Within transition-state theory on ωB97M(2)//PBE0-D3(BJ), the gas-phase reaction Rh(iPr-amd)3 + NH3 → Rh(NH2)(iPr-amd)2 + HiPr-amd (iPr-amd: N,N'-diisopropylacetamidinato) (remark: not checked against measurements; the saddle lies below the separated products; the barrier from the reactants' complex may be much higher) is found to have a log10(k′/s⁻¹), with k′ the pseudo-first-order rate constant at 100 Pa co-reactant and 300 °C of -1.2 and a log10(k′/s⁻¹), with k′ the pseudo-first-order rate constant at 100 Pa co-reactant and 400 °C of 0.7. Within transition-state theory on PBE0-D3(BJ), the gas-phase reaction Mo(iPr-amd)3 + NH3 → Mo(NH2)(iPr-amd)2 + HiPr-amd (iPr-amd: N,N'-diisopropylacetamidinato) (remark: not checked against measurements; the saddle lies below the separated products; a ground state's spin is unsure; the barrier from the reactants' complex may be much higher) is found to have a log10(k′/s⁻¹), with k′ the pseudo-first-order rate constant at 100 Pa co-reactant and 200 °C of -0.6, a log10(k′/s⁻¹), with k′ the pseudo-first-order rate constant at 100 Pa co-reactant and 300 °C of 0.4 and a log10(k′/s⁻¹), with k′ the pseudo-first-order rate constant at 100 Pa co-reactant and 400 °C of 0.7.